Calculated properties

We ran HSE on the (100) surface plane of tetragonal CuBaPS4 (I-4) (d_slab = 16.9 Å) and found that its mean nearest-neighbour (NN) spacing is 2.231 Å, its vertical distance between the film's topmost and bottommost nuclei is 15.40 Å and its minimum atomic pair distance r_min is 2.005 Å.
When the (11-20) surface plane of hexagonal InCa3O (P63/mmc) (d_slab = 10.2 Å) is calculated with HISS, the density of states within about 0.2 eV of the Fermi energy is 0.466 states/eV per atom.
When the (10-10) surface of delafossite YCuO2 (R-3m) (6.1 Å film) is calculated with r²SCAN, the vacuum work function is 4.50 eV.
We ran r²SCAN on the (100) surface of BaAu3Ge (I4mm) (9.5 Å film) and found that its mean nearest-neighbour (NN) spacing is 2.700 Å, its vertical distance between the film's topmost and bottommost nuclei is 7.590 Å and its minimum atomic pair distance r_min is 2.508 Å.
When the (100) surface plane of tetragonal NiCs2Cl5 (I4mm) (d_slab = 10.8 Å) is calculated with GGA-PBEsol, the ionization energy is 6.12 eV.
When the (100) surface plane of tetragonal BiZrY (P4/nmm) (d_slab = 6.5 Å) is calculated with N12 (remark: doubtful: it includes the strain energy of another functional's geometry), the surface energy per unit area is 1.37 J/m^2.
We ran PET-OMat-S (machine-learned potential) on antimony at the tellurium position (site 1 of 5) in orthorhombic HgPb7Te8 (Pmmm) (1/16 substitution) and found that its substitution energy is 1.35 eV.
We ran r²SCAN+SOC on platinum at the titanium position in GaTi2C MAX phase (1/16 substitution) (remark: doubtful: it includes the strain energy of another functional's geometry) and found that its substitution energy is 2.34 eV.
When mercury at the copper position in orthorhombic Cs4Cu2SbBi (Amm2) (1/8 substitution) is calculated with r²SCAN+rVV10 (remark: doubtful), the substitution energy is -0.01 eV.
When a neutral germanium vacancy (site 4 of 4) in monoclinic Y4Ge7 (P21) (44-atom cell, Y-rich growth conditions) is calculated with r²SCAN+rVV10 (remark: doubtful: it includes the strain energy of another functional's geometry), the formation energy is -1.10 eV.
When Ga3AlN2As2 (Cm) is calculated with r²SCAN, the density of states within about 0.2 eV of the Fermi energy is 0.105 states/eV per atom.
When the (11-20) surface plane of rhombohedral Sr2SbBr (R-3m) (d_slab = 7.1 Å) is calculated with HSE12 (remark: doubtful: it includes the strain energy of another functional's geometry), the surface energy per unit area is 0.62 J/m^2.
We ran MVS on the (0001) surface of Rh3In4 (R-3m) (14.5 Å film) and found that its density of states within about 0.2 eV of the Fermi energy is 0.469 states/eV per atom.
We ran r²SCAN on the (010) surface plane of orthorhombic Ti3CN2 (Cmcm) (d_slab = 12.7 Å) and found that its calculated electronic band gap is 0.00 eV.
When niobium at the germanium position in monoclinic Ag2GeTe3 (Cc) (1/6 substitution) is calculated with GGA-PBEsol, the substitution energy is 0.26 eV.
When neutral hydrogen in an interstitial position in tetragonal CoIr2Mo (I4/mmm) (32-atom supercell) is calculated with r²SCAN, the density of states within about 0.4 eV of the Fermi energy is 0.618 states/eV per atom, the spin polarization P close to the Fermi level is -16.15 %, the total spin moment per cell is 14.66 Bohr magnetons and the largest local magnetic moment (spin contribution) is 1.779 Bohr magnetons.
We ran r²SCAN+SOC on aluminum at the germanium position in tetragonal SnIr2LaGe (P4/nmm) (1/8 substitution) and found that its density of states within about 0.4 eV of the Fermi energy is 0.541 states/eV per atom.
We ran optB88-vdW on the (001) surface plane of TiNiSi-type SnPdLa (d_slab = 4.0 Å) (remark: doubtful: it includes the strain energy of another functional's geometry) and found that its surface energy per unit area is 1.22 J/m^2.
We ran optPBE-vdW on orthorhombic AlAg5La6 (Cmmm) (remark: doubtful: it includes the strain energy of another functional's geometry) and found that its enthalpy of formation is -0.32 eV atom⁻¹.
We ran CAM-B3LYP on Rb4K4Ag4As3P (Cm) (remark: doubtful: it includes the strain energy of another functional's geometry) and found that its mixing energy relative to RbKAgP and RbKAgAs in the P21/m structure is 0.550 meV per atom.
We ran SevenNet-0 (machine-learned potential) on monoclinic SnBi2FeO6 (P21/c) and found that its Hill shear modulus is 34.56 GPa, its polycrystalline Young's modulus (Hill) is 94.80 GPa, its VRH Poisson's ratio is 0.372, its longitudinal sound velocity v_l (polycrystalline) is 4.460 km s⁻¹, its speed of sound (shear waves, polycrystal) is 2.015 km s⁻¹ and its θ_D from elastic constants is 284.6 K.
When undoped GeSe2 (amorphous) is measured, the optical gap is 2.25 eV. When tellurium at the germanium position in tetragonal GeSe2 (germanium(IV) selenide) (I-42d) (1/16 substitution) is calculated with B1WC, the calculated largest energy gap near the Fermi level is 2.034 eV and the calculated HOMO-LUMO energy gap ΔE_HL is 2.034 eV.
We ran r²SCAN+rVV10 on neutral copper in an interstitial position in orthorhombic Ge7C (Imm2) (32-atom cell, C-rich growth conditions) and found that its formation energy is 1.12 eV.
We ran HISS on the (11-20) surface of Ti4AlGeN2 (P-6m2) (6.0 Å film) and found that its density of states within about 0.2 eV of the Fermi energy is 0.324 states/eV per atom.
We ran r²SCAN+rVV10 on tetragonal Ni2MoSi2 (P4/mbm) and found that its density of states within about 0.4 eV of the Fermi energy is 0.206 states/eV per atom.
When cubic InCu2Er (Fm-3m) is calculated with HISS, the calculated electronic band gap is 0.00 eV.
We ran LDA on Heusler InNi2U and found that its mean atomic volume is 15.8 Å³ per atom.
When a film with its surfaces parallel to the (010) planes of Co2FeB (thickness: approx. 10 Å) is calculated with HSEsol, the total magnetic moment per atom is 1.54 μB per atom.
We ran SOGGA11 on Lu substituting for Y (next to 3 Bi, 2 Ga and 10 Y) in Y10Ga3Bi3 (P-62m) (1 in 20) and found that its density of states within about 0.4 eV of the Fermi energy is 0.697 states/eV per atom.
We ran GGA-PBEsol on a neutral indium vacancy (next to 1 Al, 4 In and 7 Mg) in orthorhombic AlIn6Mg5 (Immm) (36-atom supercell) and found that its density of states within about 0.4 eV of the Fermi energy is 0.411 states/eV per atom.
We ran HSE on a film with its surfaces parallel to the (100) planes of Ga4Ti2La (film thickness ~14 Å, plane indexed on the ordered lattice, In replacing the outermost Ga atoms) and found that its calculated electronic band gap is 0.00 eV.
We ran GGA-PBEsol on tetragonal ordered EuRhAl4Si0.5Ge1.5 (I4mm) and found that its enthalpy of formation is -0.62 eV atom⁻¹.